Simulation summary

* CaLiBi (space group P4/nmm): DFT (PBEsol) hole eff. mass (directional harmonic avg.) 0.162 m0, GH 24.91 GPa, Young's modulus (Voigt–Reuss–Hill average) 60.25 GPa, stiffness matrix element C11 77.72 GPa, stiffness matrix element C12 12.66 GPa
* Zr2MoAu (space group P4/mmm): DFT (PBEsol) mean density of states in a window of roughly ±0.2 eV centred on EF 0.749 states/eV per atom, mean magnitude of the group velocity on the Fermi surface 4.109 10⁵ m/s, GH 43.60 GPa, Young's modulus (Voigt–Reuss–Hill average) 119.5 GPa, stiffness matrix element C11 240.0 GPa, stiffness matrix element C12 124.2 GPa
* CuAg5As2S8 (space group C2), at a pressure of 2 GPa: HSE06 hybrid DFT calculated lowest direct bandgap 1.676 eV
* CsHfBr3 (space group P6_3/mmc): MACE-MPA-0 (machine-learned potential) (remark: without LO-TO splitting) highest-frequency Γ mode without LO–TO splitting 149 cm⁻¹